First-principles data

Within HSE06, triclinic Al$_3$As$_4$InSeZn (#1) is found to have a calculated minimum vertical gap between the valence and conduction bands of 1.90 eV, a calculated SOC-corrected band gap of 1.79 eV, a theoretical density of 4.43 g/cm³ and an energy relative to competing phases of 11 meV atom⁻¹.

monoclinic NbNdO$_4$ (#13) was studied in r2SCANh (remark: 4f levels left out), where its calculated minimum vertical gap between the valence and conduction bands equals 5.12 eV and its calculated SOC-corrected band gap equals 4.75 eV.

Within r2SCANh, orthorhombic Cs$_2$Ge$_3$HfO$_9$ (#19) is found to have a calculated minimum vertical gap between the valence and conduction bands of 5.31 eV, a theoretical density of 4.74 g/cm³ and an energy relative to competing phases of 22 meV atom⁻¹.

orthorhombic KNa$_2$O$_4$P (#33) was studied in HSE06, where its calculated minimum vertical gap between the valence and conduction bands equals 6.21 eV.